| Formula | Space group | Method | Calculated E_gap [eV] | expt. |
|---|---|---|---|---|
| Ga₃Al₃N₄Sb₂ | P3m1 | r2SCAN-L | 0.00 | - |
| Sn3Zn3SeTe5 | P2/m | LDA | 0.00 | - |
| Sr₂CaCoS₆ | P2₁/c | PBEsol | 0.00 | - |
| α-cristobalite germanium(IV) oxide | - | HSE06 | 5.55 | GeO2 (amorphous): optical gap = 5.6 eV (absorption edge, fused glass) |